- ordered CaSe₀.₅S₀.₅ (R3̄m, No. 166): r2SCAN bulk over shear modulus 1.43, longitudinal sound speed 5.81 km/s, transverse sound speed 3.49 km/s, mean sound speed 3.86 km/s, Debye temperature 396 K, minimum lattice thermal conductivity 0.84 W/(m K)
- Y₂AuAl₈ (P4/mmm, No. 123): r2SCAN interband ε2 (3 eV) 22, interband ε2 (5 eV) 7.3
- RbCe₂CuS₄ (Cmcm, No. 63): r2SCAN+rVV10 energy of formation -1.90 eV/atom
- Ca2PoI2 (P-3m1): r2SCAN shifted to the HSE06 gap + spin-orbit coupling calculated onset above band gap 0.77 eV, onset of direct absorption at 10 per μm 3.27 eV, direct absorption at 589 nm 0.00 per μm, efficiency of an ideal solar cell 0.5 μm thick by direct absorption 2.2 %
- NdOs₂Si₂ (I4/mmm, No. 139): r2SCAN reflectance (450 nm) 37 %, reflectance (550 nm) 38 %, reflectance (633 nm) 40 %, reflectance (650 nm) 41 %
- Na2O2·8H2O (C2/c): r2SCAN+rVV10 shifted to the HSE06 gap refractive index at 589 nm (along b) 1.47, refractive index at 589 nm (at 46° from a) 1.48, refractive index at 589 nm (at 18° from c) 1.48
- Mn₉Au₃₁ (P4/m, No. 83): r2SCAN states at Fermi level with spin-orbit coupling 0.31 per eV per atom
- MgHfP₂ (R3̄m, No. 166): r2SCAN field gradient Vzz (Mg) 0.14 ×10²¹ V/m², field gradient's asymmetry (Mg) 0.00, quadrupole coupling size (Mg) 0.669 MHz, highest NQR line (Mg) 0.201 MHz, field gradient Vzz (Hf) -3.34 ×10²¹ V/m², field gradient's asymmetry (Hf) 0.00
- Zr₂CuP (Amm2, No. 38): r2SCAN states at the Fermi level per eV per atom of its element (Zr 4d) 0.85, states at the Fermi level per eV per atom of its element (Cu 3d) 0.14, states at the Fermi level per eV per atom of its element (P 3p) 0.048
- Sn₃TeSe₃ (P2₁/m, No. 11): HSE06 calculated band gap with spin-orbit coupling 0.00 eV
- LaMg2Bi3 (Pmc21): r2SCAN+rVV10 energy of formation -0.52 eV/atom
- La₂Co₅Ga₄ (Fmmm, No. 69): r2SCAN resistivity times mean free path along worst axis 35.4 ×10⁻¹⁶ Ω m², spin polarisation of current 36 %
- Sr₃PtP₄ (Immm, No. 71): r2SCAN energy of formation -1.12 eV/atom
- CaLa₂Cu₃ (P4/mmm, No. 123): r2SCAN resistivity times mean free path along worst axis 17.9 ×10⁻¹⁶ Ω m²
- LaSiBi (Cmcm): r2SCAN+rVV10 states at Fermi level with spin-orbit coupling 0.31 per eV per atom
- BaTa₂Nb₂O₆ (P4/mmm, No. 123): r2SCAN mean Bader basin volume (Ba) 21.6 Å³, mean Bader basin volume (Ta) 11.9 Å³, mean Bader basin volume (Nb) 13.2 Å³, mean Bader basin volume (O) 11.9 Å³
- rubidium pentasulfide (P2₁2₁2₁, No. 19): r2SCAN+rVV10 energy of formation -0.74 eV/atom
- Ca₅Al₂Bi₆ (Pbam, No. 55): r2SCAN+rVV10 elastic constant (C44) 24.2 GPa, elastic constant (C55) 24.2 GPa, elastic constant (C66) 24.3 GPa
- BiPt₂Te₃ (P3̄m1, No. 164): r2SCAN+rVV10 mean Bader basin volume (Bi) 26.2 Å³, mean Bader basin volume (Pt) 21.9 Å³, mean Bader basin volume (Te) 27.4 Å³
- LaNiPdGa (R3m, No. 160): r2SCAN elastic constant (C11) 151 GPa, elastic constant (C12) 70.4 GPa, elastic constant (C13) 66.5 GPa, elastic constant (C33) 115 GPa, elastic constant (C44) 20.2 GPa, elastic constant (C14) -3.9 GPa
- CaCeReH₆ (F4̄3m, No. 216): r2SCAN magnetisation 0.12 T
- Nb₂V₃B₆ (Cmmm, No. 65): r2SCAN absorption of a small sphere in water (400 to 700 nm) 13 μm²/μm³, absorption of a small sphere in water (700 to 1350 nm) 5.2 μm²/μm³
- MgGeTe₂ (R3̄m, No. 166): r2SCAN+rVV10 hole mass (in the ab plane) 0.70 m_e, hole mass (along c) 0.63 m_e
- YCo₂Zn₁₀ (Fmmm, No. 69): r2SCAN volume 14.5 Å³/atom
- Pb₂FeIrO₈ (Cmmm, No. 65): HSE06 calculated band gap 1.21 eV
- NaBa₂CeS₄ (P2/m, No. 10): r2SCAN+rVV10 electron mass (along [101]) 0.39 m_e, electron mass (along b) 0.43 m_e, electron mass (along [10−1]) 2.8 m_e
- W₂MoTe₂Se₄ (P3m1, No. 156): r2SCAN+rVV10 electrons per atom (filled shells, W 5d) 5.1, band centre from the valence band top (filled shells, W 5d) -2.92 eV, electrons per atom (filled shells, Mo 4d) 5.2, band centre from the valence band top (filled shells, Mo 4d) -3.33 eV, electrons per atom (filled shells, Te 5s) 1.8, band centre from the valence band top (filled shells, Te 5s) -11.37 eV
- Zr2Cr4Si3C3 (C2/c): r2SCAN net moment 0.00 μB/atom
- Ca2MgRhO6 (C2/m): r2SCAN electron density of states mass 1.6 m_e, effective density of conduction states at 300 K 5.1e+19 per cm³, distance to the next conduction band of its spin 0.41 eV, hole mass 3.0 m_e, hole density of states mass 3.1 m_e, effective density of valence states at 300 K 1.4e+20 per cm³
- Mg6AgSn5 (Cmmm): r2SCAN states at the Fermi level 0.33 per eV per atom
- NaTl₂UI₈ (P2/m, No. 10): r2SCAN+U nearest neighbours (U–I) 2.93 Å, nearest neighbours (Na–I) 3.14 Å, nearest neighbours (Tl–I) 3.24 Å
- C₁₀H₂₀N₂O₃ (P1, No. 1): r2SCAN+rVV10 electron mass (along a) 2.5 m_e, electron mass (normal to the ac plane) 31 m_e